{"compound": "CuAlAs₂P₂", "space_group": "C2", "system": "biaxially strained by -0.5% in the (001) plane", "method": "PBEsol", "energy relative to the unstrained cell [meV/atom]": 0.516, "mean in-plane stress, positive in tension [GPa]": -0.869}
{"compound": "chlorargyrite (AgCl)", "system": "biaxially strained by -1.5% in the (110) plane", "method": "PET-OMAD-S (machine-learned potential)", "energy relative to the unstrained cell [meV/atom]": 1.113, "mean in-plane stress, positive in tension [GPa]": -0.593}
{"compound": "MoCo₂Al", "space_group": "Fm-3m", "system": "+3% strain along [001], no Poisson relaxation", "method": "SevenNet-l3i5 (machine-learned potential)", "energy relative to the unstrained cell [meV/atom]": 6.049, "uniaxial stress, positive in tension [GPa]": 4.951}
{"compound": "GeSi₂O₆", "space_group": "C222", "system": "ε_[001] = -2.25%, uniaxial", "method": "PBEsol", "energy relative to the unstrained cell [meV/atom]": 1.778, "uniaxial stress, positive in tension [GPa]": -1.658}